O vacancy with added F near the amorphous HfO$_2$/amorphous SiO$_2$ interface, 5.5 Å into the amorphous SiO2 from interface 1 by DFT (r2SCAN) (remark: one site in one model; not checked against measurements) -> binding energy (positive if bound) relative to interstitial F 4.8 Å into the amorphous SiO2 (Fermi level at the VBM of amorphous HfO2) 4.83 eV, binding energy (positive if bound) relative to interstitial F 4.8 Å into the amorphous SiO2 (Fermi level at mid-gap of amorphous HfO2) 1.63 eV, binding energy (positive if bound) relative to interstitial F 4.8 Å into the amorphous SiO2 (Fermi level at the CBM of amorphous HfO2) -0.54 eV